Computed values

otherwise H-covered Si(110), band of the bend of SiH bonded to three Si (4 modes per cell) at the reacting site after the step SiH3Cl(g) → SiH3* + Cl* (at two bonded surface atoms (bare Si and bare Si)), 1.3 nm² cell
functional: rev-vdW-DF2
remark: not checked against measurements; the product may have lower forms
infrared intensity per cell for polarization perpendicular to the surface: 1.8 km/mol